Calculated properties

IrSF (space group R-3); r²SCAN+rVV10; E_form -1.00 eV atom⁻¹
IrHfBa2O6 (space group Fm-3m, No. 225); DFT-r2SCAN; E_form -2.75 eV atom⁻¹
In3CuTe5 (space group P63/mmc, No. 194); r²SCAN+rVV10; E_form -0.23 eV atom⁻¹
PtCo2Ti (space group Fm-3m, No. 225); DFT-r2SCAN; E_form -0.34 eV atom⁻¹
In2NbO3 (space group P6/mmm); DFT-r2SCAN; E_form -1.75 eV atom⁻¹
Tm2GeTe4 (space group P2, No. 3); r²SCAN+rVV10; E_form -1.15 eV atom⁻¹
AgC2Sb (space group P21/m, No. 11); r²SCAN+rVV10; E_form 0.99 eV atom⁻¹
Mn(N2H4)(SO4) (space group Pccn); DFT-r2SCAN; E_form -0.96 eV atom⁻¹
NbNaTe2 (space group R-3m, No. 166); DFT-r2SCAN; E_form -0.65 eV atom⁻¹
SrO2 (space group P1, No. 1); r²SCANh; E_form -1.83 eV atom⁻¹ [measured: SrO2 (I4/mmm): formation enthalpy = -641.42 kJ/mol (298 K)]
ZnHfErSi2 (space group C2/m, No. 12); DFT-r2SCAN; E_form -0.69 eV atom⁻¹
Co4Mg3Ge3 (space group Cm, No. 8); DFT-r2SCAN; E_form -0.08 eV atom⁻¹
Bi3RhCa3 (space group Pnma, No. 62); DFT-r2SCAN; E_form -0.72 eV atom⁻¹
B2O3 (space group Cc, No. 9); r²SCAN0; E_form -2.52 eV atom⁻¹ [measured: B2O3 (phase not stated): formation enthalpy = -1273 kJ/mol (298 K)]
NbLaS4 (space group P21/c, No. 14); r²SCAN+rVV10; E_form -1.59 eV atom⁻¹
Sc2Zr4O8Se2S (space group P3m1); r²SCAN+rVV10; E_form -3.24 eV atom⁻¹
AlScP (space group P4/nmm, No. 129); r²SCAN+rVV10; E_form -0.91 eV atom⁻¹
TcFe3O8 (space group C2, No. 5); DFT-r2SCAN; E_form -1.45 eV atom⁻¹
MoNi2O4 (space group Fd-3m, No. 227); r²SCAN+U; E_form -1.47 eV atom⁻¹
Zn2La2BN3 (space group Pc, No. 7); DFT-r2SCAN; E_form -1.13 eV atom⁻¹
Ga2B (space group C2/m, No. 12); DFT-r2SCAN; E_form 0.09 eV atom⁻¹
MgAg4CaO4 (space group C2, No. 5); DFT-r2SCAN; E_form -1.21 eV atom⁻¹
Ga2SiN3 (space group Pnnm, No. 58); DFT-r2SCAN; E_form -0.79 eV atom⁻¹
CrSeAt (space group Pmmn, No. 59); r²SCAN+rVV10; E_form -0.63 eV atom⁻¹